First-principles data

With RPBE, we obtain for Ta at the symmetric Σ11 (332)[1-10] tilt GB in face-centered cubic Cu (0.83 solutes per nm² of boundary) (remark: the same calculation in r2SCAN missed its lab check) a segregation energy from its most stable site in bulk Cu (negative if bound) (most stable site) of -0.30 eV.